Computed values

W in Im-3m (in shear on (123) along [11-1], other stresses relaxed) was studied in r2SCAN, where its strain normal to the shear plane at 21% shear strain equals 3.8 %, its strain normal to the shear plane at 22.5% shear strain equals 4.1 %, its strain normal to the shear plane at 24.5% shear strain equals 4.4 % and its strain normal to the shear plane at 28% shear strain equals 4.9 %.

The band of the symmetric C-H stretch of CH3 bonded to Si (2 modes per cell) at the reacting site after the step O-H* + SiMe2(NMe2)2 → O-SiMe2(NMe2)* + HNMe2 on α-cristobalite SiO2(101) surface with 4.9 single silanol groups per nm² (cell covering 1.6 square nanometres) was studied in r²SCAN+rVV10 (remark: the product may have lower forms), where its average bond length for the stretching mode equals 1.094 Å and its bond-parallel Cartesian force constant k_∥ between the two bonded atoms equals 30.1 eV/Å².

the reaction cyclo[C(CCH2)CHCH(O)CHCHCH]* + O* → cyclo[C(CCH)CHCH(O)CHCHCH]* + OH* on Mo(111) was studied in optB88-vdW//rev-vdW-DF2 (remark: not checked against measurements), where its Δ_rE for separately adsorbed species equals 0.46 eV.

Within r²SCAN + Landauer transport, the symmetric Σ17(334)[1-10] tilt boundary in face-centered cubic gold (remark: this method missed its lab check; a lower structure may exist; may depend on the cell's size; the boundary changed form in its last relaxation) is found to have an ASR (area-specific resistance) of 0.186 fΩ m², a ⟨R⟩, average electron reflection probability of 13.6 % and a Landauer conductance per unit area of 0.7318 ×10¹⁵ S/m².

V_O in a-Ga-Zn-O (Ga:Zn = 1:1) (sample #6, 162 atoms) was studied in r²SCAN + transition-state theory (remark: a learned potential made the glass; not checked against measurements), where its log10 diffusion coefficient (cm²/s) of the defect with charge +2 at T = 100 °C equals -23.5, its log10 diffusion coefficient (cm²/s) of the defect with charge +2 at T = 200 °C equals -19.1, its log10 diffusion coefficient (cm²/s) of the defect with charge +2 at T = 300 °C equals -16.2 and its log10 diffusion coefficient (cm²/s) of the defect with charge +2 at T = 400 °C equals -14.2.

A C atom (bonded to H and 2 C; one of 5 alike) of intact adsorbed aniline on clean C54-TiSi2(001) slab (adsorbed at a surface density of 0.64 × 10¹⁴ per cm²) was studied in r²SCAN ΔSCF on r²SCAN+rVV10 geometries (remark: not checked against measurements; the thin slab distorts; the surface is metastable, as it has a lower form; a bond of the surface opens), where its E_B(C 1s) + φ(adsorbate-free surface) − E_B(C 1s of aniline gas, site bonded to H and 2 C with heavy atoms at 1.39 and 1.40 Å) equals -1.34 eV, its initial-state part of the C 1s shift (relative to C bonded to H and 2 C in gaseous aniline, 1.39 and 1.40 Å from its heavy neighbours, after adding the adsorbate-free surface's work function) equals 1.26 eV and its final-state (screening) part of the C 1s shift (relative to C bonded to H and 2 C in gaseous aniline, 1.39 and 1.40 Å from its heavy neighbours, after adding the adsorbate-free surface's work function) equals -2.60 eV.

Within HSE06 on r²SCAN geometries, an H that isn't a hydroxyl's at an O vacancy holding one H (charge 0; with one electron trapped on metals) in a-InGaZnO4 cooled at a rate of 3 × 10¹² K/s (remark: not checked against measurements; a learned potential made the glass; such forms are almost never the stable ones; most sites may ionize in a larger cell) is found to have an average isotropic ¹H HFCC for 6 sites of 97 MHz, a min a_iso(¹H) over 6 sites of 5 MHz, an isotropic part of the ¹H hyperfine tensor (highest value among 6 sites) of 184 MHz and a standard deviation (1σ) of the ¹H isotropic hyperfine coupling constant over 6 sites of 62 MHz.

Within ωB97M-V/SMD//B3LYP-D4, the second transition state in the aqueous oxidation of the Si-Si bond of SiF-Si under the dimer of a nine-atom cage cut from Si(100) and capped with H (a cluster model of silicon) by peracetic acid (3 further explicit waters, etchant at 1 mol/L, multistep oxidation; at this point: Si-O forms, Si-Si breaks, O-O breaks and H transfer) is found to have a Wiberg bond index of the Si–Si bond to the leaving group of 0.80, an IAO-derived charge of the silicon center of 0.78 e and an intrinsic atomic orbital (IAO) charge of the departing silicon of 0.15 e.

Within rev-vdW-DF2, the reaction Ru(CH2CHCHCH2)(PhEt)(g) + 12 (CH3)2NNH2(g) → Ru(s) + 12 CH3NCH2(g) + 12 HCN(g) + 20 H2(g) (PhEt: ethylbenzene) (remark: this method missed its lab check, putting depositions too far uphill) is found to have a ΔE_rxn (electronic) of 22.03 eV, a Gibbs free energy change at 200 °C for gaseous reactants and products each at 1 bar of -5.37 eV, a Gibbs free energy change at 300 °C for gaseous reactants and products each at 1 bar of -9.87 eV and a Gibbs free energy change at 400 °C for gaseous reactants and products each at 1 bar of -14.43 eV.

Within rev-vdW-DF2//r²SCAN+rVV10, the etch step *Ga + *OH + HF(g) → *Ga-F + H2O(g) (HF turning OH into H2O) on GaN(0001) with a mixed termination of 75% Ga–OH and 25% Ga–H2O (simulation cell with a 1.05 nm² cross-section parallel to the surface) (remark: not checked against measurements; a higher saddle may lie on the way; the polar slab has an unscreened field; the saddle covers only a later part of the step; the surface is metastable, as it has a lower form) is found to have a ΔE‡ relative to the initial state of 0.36 eV, a transition state energy with respect to the separated reactants of -0.56 eV and an overall energy barrier, desorption included (largest energy rise from any state to any later state) of 0.66 eV.

Within PBE0-D3(BJ), gaseous Ta(NtBu)H(NMe2)2 is found to have a dipole moment of 2.67 D, a HOMO level of -6.44 eV, a computed ΔE_HOMO-LUMO of 6.09 eV, an E_ZPE of 778.5 kJ mol⁻¹, a molar entropy under standard conditions of pressure, 298 K of 573 J/(mol K) and a strongest infrared absorption peak, harmonic wavenumber of 2989 1/cm.

the gas-phase reaction Co(CH2CHCH2)(CO)3 + HCl → CoCl(CO)3 + CH3CHCH2 was studied in transition-state theory with Eckart tunneling on PBE0-D3(BJ)//ωB97X-D3(BJ) (remark: the same calculation in ωB97M-V missed its lab check on rates; needs a change of spin, so may be far slower), where its log10 k (k in cm³ molecule⁻¹ s⁻¹, 100 °C, triplet path, high-pressure limit) equals -20.8, its log10 k (k in cm³ molecule⁻¹ s⁻¹, 200 °C, triplet path, high-pressure limit) equals -18.8, its log10 k (k in cm³ molecule⁻¹ s⁻¹, 300 °C, triplet path, high-pressure limit) equals -17.4 and its log10 k (k in cm³ molecule⁻¹ s⁻¹, 400 °C, triplet path, high-pressure limit) equals -16.4.

Within PBEsol on r²SCAN+rVV10 geometries, a vacuum-separated ZrO2 (010) slab containing 6 cation layers and constructed from the monoclinic structure (space group P21/c) (adsorbate: O as peroxide, atoms added per face per cell: 1, cell area: 27 Å²) (remark: not checked against measurements) is found to have a surface formation energy (mean of both faces, relative to the crystal and free O2 at 0 K) of 1.19 J m⁻², an energy with respect to the bulk monoclinic (P21/c) phase and isolated O2 at 0 K of 332.1 meV per cation, an energy of the peroxide-bearing film minus that of the bare film and the O2 consumed, per added O of -0.234 eV and a size of the vacuum-level shift from one face to the other of 0.00 eV.

Se vacancy in freestanding monolayer 1T-PtSe2 was studied in rev-vdW-DF2 (remark: such values missed their lab check), where its E(+/0) - E_VBM equals -0.02 eV, its E_CBM - E(+/0) equals 1.33 eV, its ε(+1/0) vs. vacuum equals -5.88 eV, its E(0/-) - E_VBM equals 1.40 eV, its E_CBM - E(0/-) equals -0.10 eV and its ε(0/-1) vs. vacuum equals -4.46 eV.

Within ωB97M-V/C-PCM//B3LYP-D4, the aqueous reaction H3PO4 + Hf(NH2)3(NHHf(NH2)3) → Hf(NH2)4 + P(O)(OH)2(OHf(NH2)3) (un-ionized molecules at 1 M in pure water, without explicit solvation) (remark: checked against only a few measurements) is found to have a change in Gibbs energy on reaction at 25 °C of -105.2 kJ mol⁻¹.

Within rev-vdW-DF2, the surface reaction CHCHCHC(CH)CHC_ads → CCHCHC(CH)CHC_ads + H_ads on single-crystal Rh(111) (remark: not checked against measurements) is found to have a Δ_rE for separately adsorbed species of -0.14 eV.